Simulation summary

Crystal, Case, Theory, Remark, Lowest formation energy of an interfacial Mo vacancy (against bulk Mo) [eV], Lowest formation energy of an interfacial Mo interstitial (against bulk Mo) [eV]
coincidence interface of Mo(110) with Ti-terminated TiN(111), "14:13 coincidence cell, rotation angle 0.8°, TiN strained by 0.2% and -2.7%", r2SCAN meta-GGA, an idealized interface, 2.84, 5.13